{"formula": "Mg2Zn3Ga4", "sg": "Fmmm", "case": "Cu substituting for Ga, 1 in 16", "xc": "r²SCAN+SOC", "density of states within about 0.4 eV of the Fermi level [states/eV per atom]": 0.307}
{"formula": "CGe4Si9", "sg": "Cm, monoclinic", "xc": "DFT-r2SCAN", "density of states within about 0.4 eV of the Fermi level [states/eV per atom]": 0.050, "shear modulus (Hill average) [GPa]": 69.88, "Young's modulus (Hill average) [GPa]": 168.3, "Poisson's ratio (Hill average)": 0.204, "Vickers hardness (empirical estimate) [GPa]": 10.55, "longitudinal speed of sound in a polycrystal [km/s]": 7.380}
{"formula": "CaCu3S3", "sg": "R-3", "xc": "DFT-r2SCAN", "density of states within about 0.4 eV of the Fermi level [states/eV per atom]": 0.638}
{"formula": "ordered Mg0.5Cd1.5Ge", "sg": "Pn-3m, cubic", "xc": "DFT-PBEsol", "density of states within about 0.4 eV of the Fermi level [states/eV per atom]": 0.214, "energy of mixing from Mg2Ge and Cd2Ge in the Fm-3m structure [meV/atom]": -7.503}